DFT results

Task: estimate the r²SCAN+SOC result for ThCoGa₄ (Cmcm) (uniaxial [001] strain of -3%) (remark: doubtful: the k-mesh, or the interpolation on it, may be too coarse).
Answer: density of states within about 0.4 eV of the Fermi level 0.382 states/eV per atom

Task: estimate the GGA-PBE result for Pb₃ZrHf₂O₉ (Amm2).
Answer: volume 14.7 Å³/atom

Q: What does DFT-LDA give for LaYSb₂ (P4/mmm)?
A: The volume is 30.5 Å³/atom.

Task: estimate the GGA-PBE result for ordered ZnS₀.₂Se₀.₆Te₀.₂ (Imm2) (biaxial ε∥ = -1.6%, (001) plane).
Answer: calculated band gap 0.93 eV